Within DFT-r2SCAN, cleavage through a sheet of Mo on Cu sites in the (100) plane of Cu (Fm-3m, #225) (Mo areal density 3.92 nm⁻², i.e. 1 per 4 in-plane primitive cells, uncharged cell, interlayer spacing 1.79 Å at the cut) (remark: not checked against measurements) is found to have a relaxed W_sep (total for the two surfaces) of 3.68 J m⁻².